Calculated properties

compound & symmetry & theory & result \\
\hline
Al$_4$P$_2$AsSb & Cm & PET-OMAD-S (machine-learned potential) & shear modulus (VRH average) 35.90 GPa; aggregate Young's modulus Y (VRH) 91.82 GPa; Poisson's ratio (Hill) 0.279; empirically estimated Vickers hardness 5.420 GPa; longitudinal wave speed c$_L$ in a polycrystal 5.943 km/s; transverse elastic wave velocity in the polycrystal 3.290 km/s \\
La$_2$ScGaO$_6$ & P4/mmm & GGA-PBEsol & enthalpy of formation -3.10 eV per atom \\